First-principles data

According to optB88-vdW//rev-vdW-DF2, CH2C(C)CH on CN-precovered Ru(0001) (3.9 CN/nm²) (1.02 nm² cell) (remark: the same calculation in rev-vdW-DF2 missed its lab check on clean surfaces) has an energy of formation from CH4(g) and H2(g) of 4.53 eV and an adsorption energy relative to that on the clean surface (positive = destabilized) of 0.46 eV.